DFT results

Task: estimate the transition-state theory on rev-vdW-DF2//r2SCAN+rVV10 result for the reaction [C4H9S]* + Ru(cymene)(chd) → [C4H9S]Ru(cymene)* + chd (Ru(cymene)(chd) = (1,3-cyclohexadiene)(p-cymene)ruthenium) at a full inhibitor layer of butanethiol (bound by BuSH → C4H9S* + ½ H2; 5.7 per nm²), less one molecule per cell, on bare Ru(0001) slab (A = 1.57 nm², P = 10 Pa) (remark: not checked against measurements; from a constrained structure, not a true saddle; its electronic state is in doubt; with estimated vibrations).
Answer: log10 of the rate constant of the reaction from the adsorbed state in s⁻¹ (250 °C) -36.1

Task: estimate the transition-state theory on HSE06-D3(BJ)//r2SCAN+rVV10 result for the reaction Ru(tmm)(CO)3 → Ru(tmm)(CO)2* + CO (Ru(tmm)(CO)3 = tricarbonyl(trimethylenemethane)ruthenium) on dehydrated surface of amorphous SiO₂ bearing strained, exposed Si centers and 1.4 free OH groups per square nanometer (A = 1.45 nm², P = 10 Pa) (remark: r2SCAN+rVV10 missed its lab check on sticking probabilities; a lower path may exist; one patch of a glass that a learned potential made; the slab has a lower form; with estimated vibrations).
Answer: log10 of the rate constant of the reaction from the adsorbed state in s⁻¹ (250 °C) -5.4

Task: estimate the transition-state theory on HSE06-D3(BJ)//r2SCAN+rVV10 result for the reaction O-H* + Ru(chd)(CO)3 → O-Ru(CO)3(chd·H)* (Ru(chd)(CO)3 = tricarbonyl(1,3-cyclohexadiene)ruthenium) on hydroxylated monoclinic ZrO2(-111), with 4.5 bridging OH per nm² (1.33 nm² cell, gas at 10 Pa) (remark: r2SCAN+rVV10 missed its lab check on sticking probabilities; a lower path may exist; with estimated vibrations).
Answer: log10 of the rate constant of the reaction from the adsorbed state in s⁻¹ (250 °C) -9.4

Q: What does transition-state theory on rev-vdW-DF2//r2SCAN+rVV10 give for the reaction O-H* + Ru(tmm)(CO)3 → O-Ru(CO)3(tmm·H)* (Ru(tmm)(CO)3 = tricarbonyl(trimethylenemethane)ruthenium) at a full inhibitor layer of aniline (bound by aniline + OH* → C6H6N* + H2O; 4.2 per nm²), less one molecule per cell, on amorphous HfO2 with 6.7 OH per nm² (1.19 nm² cell, gas at 10 Pa) (remark: not checked against measurements; one patch of a glass that a learned potential made; with estimated vibrations)?
A: The log10 of the rate constant of the reaction from the adsorbed state in s⁻¹ (250 °C) is -17.0.

Q: What does transition-state theory on rev-vdW-DF2//r2SCAN+rVV10 give for the reaction [C2H3O2]* + Hf(NMe2)4 → NMe2* + [C2H3O2]Hf(NMe2)3 (Hf(NMe2)4 = tetrakis(dimethylamido)hafnium) at a full inhibitor layer of acetic acid (bound by AcOH + NH2* → C2H3O2* + NH3; 4.3 per nm²), less one molecule per cell, on a-Si₃N₄ with 4.3 NH₂/nm² and 4.3 NH/nm² (A = 1.16 nm², P = 10 Pa) (remark: not checked against measurements; from a constrained structure, not a true saddle; its edge-sharing tetrahedra may be unusually reactive; one patch of a glass that a learned potential made; the slab has a lower form; with estimated vibrations)?
A: The log10 of the rate constant of the reaction from the adsorbed state in s⁻¹ (250 °C) is -1.4.

Q: What does transition-state theory on rev-vdW-DF2//r2SCAN+rVV10 give for the reaction [C5H4N]* + HfCp(NMe2)3 → NMe2* + [C5H4N]Hf(C5H5)(NMe2)2* (HfCp(NMe2)3 = (cyclopentadienyl)tris(dimethylamido)hafnium) at a full inhibitor layer of pyridine (bound by pyridine → C5H4N* + ½ H2; 4.7 per nm²), less one molecule per cell, on bare W(110) slab (A = 1.48 nm², P = 10 Pa) (remark: not checked against measurements; a structure isn't fully relaxed; from a constrained structure, not a true saddle; with estimated vibrations)?
A: The log10 of the rate constant of the reaction from the adsorbed state in s⁻¹ (250 °C) is -18.6.

Q: What does transition-state theory on HSE06-D3(BJ)//r2SCAN+rVV10 give for the reaction AcOH → OAc* + H* (by O-H scission; AcOH = acetic acid) on a-Al₂O₃ (7.2 OH/nm²) (A = 1.11 nm², P = 10 Pa) (remark: r2SCAN+rVV10 missed its lab check on sticking probabilities; includes a surface proton's move; one patch of a glass that a learned potential made; the slab has a lower form)?
A: The log10 of the rate constant of the reaction from the adsorbed state in s⁻¹ (250 °C) is 10.4.

Q: What does transition-state theory on optB88-vdW//r2SCAN+rVV10 give for the reaction O-H* + MoCl5 → O-MoCl4* + HCl at a full inhibitor layer of (dimethylamino)trimethylsilane (bound by SiMe3(NMe2) + H* → SiC3H9* + C2H7N; 2.7 per nm²) on amorphous WO3 with 4.1 OH per nm² (a model of tungsten's native oxide) (1.46 nm² cell, gas at 10 Pa) (remark: not checked against measurements; from a constrained structure, not a true saddle; may be too low, as electrons probably enter the slab's coarsely sampled conduction band; one patch of a glass that a learned potential made; the true top may be higher; with estimated vibrations)?
A: The log10 of the rate constant of the reaction from the adsorbed state in s⁻¹ (400 °C) is -5.3.

Q: What does transition-state theory on optB88-vdW//r2SCAN+rVV10 give for the reaction Ta(NMe2)5 → C10H29N5Ta* + H* (by C-H scission, with the H going to the surface's N; Ta(NMe2)5 = pentakis(dimethylamido)tantalum) on pristine (100) surface of TiN (A = 1.16 nm², P = 10 Pa) (remark: r2SCAN+rVV10 missed its lab check on sticking probabilities; crowded by its periodic images; with estimated vibrations)?
A: The log10 of the rate constant of the reaction from the adsorbed state in s⁻¹ (250 °C) is 5.0.

Q: What does transition-state theory on optB88-vdW//r2SCAN+rVV10 give for the reaction [C2H5O]* + RuCp2 → C5H5* + [C2H5O]Ru(C5H5) (RuCp2 = bis(cyclopentadienyl)ruthenium) at a full inhibitor layer of ethanol (bound by EtOH → C2H5O* + ½ H2; 4.7 per nm²), less one molecule per cell, on bare Cu(111) slab (A = 1.48 nm², P = 10 Pa) (remark: not checked against measurements; a lower path may exist; an inhibitor lifts off the surface, over an unknown barrier; from a constrained structure, not a true saddle; the true top may be higher; with estimated vibrations)?
A: The log10 of the rate constant of the reaction from the adsorbed state in s⁻¹ (250 °C) is -12.6.

Q: What does transition-state theory on ωB97M-V//r2SCAN+rVV10 give for the reaction MoO2Cl2 → MoO2Cl* + Cl* on a-TiO₂ (4.1 OH/nm²) (A = 1.46 nm², P = 10 Pa) (remark: r2SCAN+rVV10 missed its lab check on sticking probabilities; one patch of a glass that a learned potential made; with estimated vibrations)?
A: The log10 of the rate constant of the reaction from the adsorbed state in s⁻¹ (250 °C) is 10.5.

Q: What does transition-state theory on optB88-vdW//r2SCAN+rVV10 give for the reaction [C5H7O2]* + Ru(tmm)(CO)3 → [C5H7O2]Ru(tmm)(CO)2* + CO (Ru(tmm)(CO)3 = tricarbonyl(trimethylenemethane)ruthenium) at a full inhibitor layer of acetylacetone (enol) (bound by Hacac → C5H7O2* + H*; 2.6 per nm²), less one molecule per cell, on bare TiSi₂(001) in the C54 phase (A = 1.57 nm², P = 10 Pa) (remark: not checked against measurements; an upper limit; from a constrained structure, not a true saddle; the slab has a lower form; the top may be a constrained point on the way into the layer; with estimated vibrations)?
A: The log10 of the rate constant of the reaction from the adsorbed state in s⁻¹ (250 °C) is -4.8.

Task: estimate the transition-state theory on optB88-vdW//r2SCAN+rVV10 result for the reaction Ru(tmm)(CO)3 → Ru(tmm)(CO)2* + CO (Ru(tmm)(CO)3 = tricarbonyl(trimethylenemethane)ruthenium) at a full inhibitor layer of acetic acid (bound by AcOH + OH* → C2H3O2* + H2O; 4.1 per nm²), less one molecule per cell, on amorphous MoO₃ with 4.1 OH/nm² (model of the native oxide on Mo) (A = 1.46 nm², P = 10 Pa) (remark: not checked against measurements; a structure isn't fully relaxed; from a constrained structure, not a true saddle; one patch of a glass that a learned potential made; the reference layer relaxed to a lower form; with estimated vibrations).
Answer: log10 of the rate constant of the reaction from the adsorbed state in s⁻¹ (250 °C) -2.5

Task: estimate the transition-state theory on optB88-vdW//r2SCAN+rVV10 result for the reaction Si-H* + SiCl4 → Si-SiCl3* + HCl on Si(100)-(2×1):H with one H per dimer atom (A = 1.18 nm², P = 10 Pa) (remark: r2SCAN+rVV10 missed its lab check on sticking probabilities; an upper limit; other bonds change too; with estimated vibrations).
Answer: log10 of the rate constant of the reaction from the adsorbed state in s⁻¹ (250 °C) -5.5

Task: estimate the transition-state theory on optB88-vdW//r2SCAN+rVV10 result for the reaction HfCl4 → HfCl3* + Cl* at a full inhibitor layer of acetylacetone (enol) (bound by Hacac → C5H7O2* + ½ H2; 2.7 per nm²), less one molecule per cell, on bare Co(0001) slab (A = 1.47 nm², P = 10 Pa) (remark: not checked against measurements; from a constrained structure, not a true saddle; with estimated vibrations).
Answer: log10 of the rate constant of the reaction from the adsorbed state in s⁻¹ (250 °C) 8.2

Task: estimate the transition-state theory on rev-vdW-DF2//r2SCAN+rVV10 result for the reaction MoCl5 → MoCl4* + Cl* at a full inhibitor layer of methanethiol (bound by MeSH → CH3S* + ½ H2; 7.8 per nm²) on bare Mo(110) slab (A = 1.54 nm², P = 10 Pa) (remark: not checked against measurements; an unconfirmed saddle; each molecule is taken to wait as the bound ion; the adsorbed precursor is ionized, so this holds only at about one per cell; with estimated vibrations).
Answer: log10 of the rate constant of the reaction from the adsorbed state in s⁻¹ (400 °C) 1.2